Simulation summary

formula & symmetry & case & functional & remark & computed band gap [eV] & measured \\
\hline
Sr2Pt6Sn & C2/m & - & HSE06 & - & 0.00 & - \\
Fe4Pt4Ni & I4/mmm & at 16 GPa & r2SCAN-L & - & 0.00 & - \\
Fe3Pd5 & Cmmm & FM ordering & PBEsol+SOC & - & 0.00 & - \\
BeCdZnSe3 & Imm2 & uniaxially strained by -1.2% along [010] & DD-r2SCANH & - & 2.69 & - \\
Pt5AlGe & P4/mmm & - & HSE06 & - & 0.00 & - \\
Pt4AgPdSi2 & Cm & - & HSE12s+SOC & - & 0.00 & - \\
Cu2ZnSnS4 & Pm & - & HSE12s & - & 0.51 & - \\
ordered Ge0.875Si0.125 & P-4m2 & - & HSE03 & - & 0.72 & - \\
3R-InAgO2 & - & +1.12% [1-100]/[11-20] shear strain & SCAN & - & 0.63 & unstrained InAgO2 (α, delafossite, R-3m): band gap 1.9 eV \\
C4H6N6S3 & C2/c & - & HSE06+D3 & - & 2.92 & - \\
Cu4P2O9 & Pnma & - & PBEsol & doubtful: the gap is so narrow that the bands may be crossed or inverted & 0.10 & - \\
Ba4NiAu & C2/m & - & HSE06 & - & 0.00 & - \\
Ba3Ag2Sb4 & C2/m & +4.5% shear strain between [001] and [010] & HISS+SOC & - & 0.00 & - \\
ScIn3S6 & R-3 & - & HSE06 & - & 2.14 & - \\
C6H8N2O2 & P21/c & -1.2% isotropic strain within the (001) plane & RS-DDH & - & 4.43 & - \\
CaCoNiGe2 & I-4m2 & -3% equibiaxial strain in (001), other strain components zero & HSEsol & - & 0.00 & - \\
Cu2GaFeO4 & P-6m2 & +1.5% [1-100]/[0001] shear strain & PBEsol & - & 0.00 & CuGa0.5Fe0.5O2 (alloy, delafossite, R-3m): optical gap 3.4 eV (film, direct) \\
Ni5GaP & P4/mmm & +2% isotropic strain within the (100) plane & HSE06 & - & 0.00 & - \\
Ti3Pt2NiSi3 & P3m1 & +2% uniaxial strain along [11-20] & LDA & - & 0.83 & - \\
C6H16B2Cl4N2 & P-1 & +4.5% isotropic strain within the (001) plane & HSE06+D3 & - & 7.37 & - \\
Hf2TiSSe5 & P3m1 & - & HSE06+D3 & - & 0.58 & - \\
CsRbNaYCl6 & F-43m & - & HSE06 & - & 6.57 & - \\
Ga3As2Sb & Immm & - & r2SCAN & - & 0.00 & - \\
CS2 & Cmce & - & HSE06+D3 & - & 4.26 & - \\